Calculated properties

HSE06 predicts that the juangodoyite Na2Cu(CO3)2(100) surface [P21/c] (NaO termination above O, from the bulk band edges) has an EA of 3.33 eV. HSE06 predicts that the ordered Bi2Se0.5S2.5(001) surface [C2/m] (a half-occupied layer of S termination above S and Bi, from the bulk band edges) has an EA of 5.20 eV. r2SCAN predicts that the Sr2SmSbO6(001) surface [P21/c] (2 O termination above SmSb, from the bulk band edges) (remark: 4f levels left out) has an EA of 1.13 eV. HSE06 predicts that the (110) face of lanthanum gold selenide LaAuSe2 [Pbcm] (Se termination above La, from the bulk band edges) has an EA of 3.41 eV. r2SCAN gives the (02-21) face of strontium tin oxide Sr4SnO6 [R-3c] (O (out of Sr2O2) termination above O and Sr, from the bulk band edges) an EA of 1.57 eV. r²SCAN+rVV10 gives the B8 magnesium telluride(11-24) surface (MgTe termination above MgTe, from the bulk band edges) an EA of 3.66 eV. HSE06 gives the (130) face of barium zincate (BaZnO2) [Cmcm] (Zn termination above Ba, from the bulk band edges) an EA of 0.51 eV. HSE06 predicts that the (010) face of zinc selenite (ZnSeO3) [Pbca] (O termination above ZnO, from the bulk band edges) has an EA of 2.01 eV.